Calculated properties

monoclinic B2SbAs in Cm (uniaxially strained by +3% along [100], zero transverse strain) was studied in PET-OMAD-S (machine-learned potential), where its strain energy per atom equals 9.986 meV per atom and its applied uniaxial stress (σ > 0 for tension) equals 6.623 GPa.
monoclinic Hg2Ge2PAs3 in C2 (-1% (001) biaxial strain) was studied in SG4, where its strain energy per atom equals 1.949 meV per atom and its average in-plane stress (tensile positive) equals -1.218 GPa.
tetragonal Fe14CoNi in I4/mmm (-1% (001) biaxial strain) was studied in MEAM (force field), where its strain energy per atom equals 1.502 meV per atom and its average in-plane stress (tensile positive) equals -2.035 GPa.
Within PBEsol, rhombohedral Ga3AlAs3Sb in R3m (-1.2% (0001) biaxial strain) is found to have a strain energy per atom of 3.407 meV per atom and an average in-plane stress (tensile positive) of -1.814 GPa.
rhombohedral LaYScAlO6 in R3 (-0.8% (0001) biaxial strain) was studied in MACE-MPA-0+D3(BJ) (machine-learned potential), where its strain energy per atom equals 1.892 meV per atom and its average in-plane stress (tensile positive) equals -3.251 GPa.
monoclinic ScO2 (scandium dioxide) in C2/m (-2.4% (001) biaxial strain) was studied in r²SCAN+D3(BJ), where its strain energy per atom equals 13.14 meV per atom and its average in-plane stress (tensile positive) equals -8.738 GPa.
Within CHGNet 0.3.0 (machine-learned potential), cubic AuCu in Pm-3m (+2.4% equibiaxial strain in (001), other strain components zero) is found to have a strain energy per atom of 12.08 meV per atom and an average in-plane stress (tensile positive) of 5.300 GPa.
tetragonal MnFe2Ni in P4/mmm (+0.8% (001) biaxial strain) was studied in MACE-MPA-0 (machine-learned potential), where its strain energy per atom equals 1.210 meV per atom and its average in-plane stress (tensile positive) equals 2.137 GPa.
Within AM05, cubic SnTe2 (tin ditelluride) in Pa-3 (+3% (111) biaxial strain) is found to have a strain energy per atom of 2.787 meV per atom and an average in-plane stress (tensile positive) of 0.480 GPa.
Ti4Ru6Bi2SbAs in Cm (-2% biaxial strain in the (001) plane) was studied in PBEsol, where its strain energy per atom equals 13.48 meV per atom and its average in-plane stress (tensile positive) equals -6.410 GPa.
Within PET-OMat-S (machine-learned potential), Be2HgZn2Se5 in R3m (+1.5% uniaxial strain along [11-20]) is found to have a strain energy per atom of 1.043 meV per atom and an applied uniaxial stress (σ > 0 for tension) of 0.998 GPa.
trigonal SrTa2O6 (strontium metatantalate) in P-31m (+2.4% (10-10) biaxial strain) was studied in MACE-MPA-0+D3(BJ) (machine-learned potential), where its strain energy per atom equals 8.487 meV per atom and its average in-plane stress (tensile positive) equals 3.763 GPa.
Within PET-MAD-S 1.6+D3(BJ) (machine-learned potential), orthorhombic AgAlO2 (silver aluminate) in Pna21 (uniaxial [010] strain of +0.5%) is found to have a strain energy per atom of 0.110 meV per atom and an applied uniaxial stress (σ > 0 for tension) of 0.525 GPa.
Within PBEsol, tetragonal LaIrAs in I41md (uniaxially strained by -4.5% along [100], zero transverse strain) is found to have a strain energy per atom of 22.60 meV per atom and an applied uniaxial stress (σ > 0 for tension) of -7.718 GPa.
Within rVV10, monoclinic C4HN5 in P21/c (+2.4% equibiaxial strain in (010), other strain components zero) is found to have a strain energy per atom of 2.095 meV per atom and an average in-plane stress (tensile positive) of 1.015 GPa.
Within r²SCAN+D3(BJ), trigonal Ga3AlTeSe3 in P3m1 (+0.5% (0001) biaxial strain) is found to have a strain energy per atom of 0.421 meV per atom and an average in-plane stress (tensile positive) of 0.575 GPa.